Formula & Space group & Method & Magnetization M [μB/atom] \\
\hline
Mn$_{2}$MgNaO$_{4}$ & P$\bar{1}$ & r²SCAN+U & 0.00 \\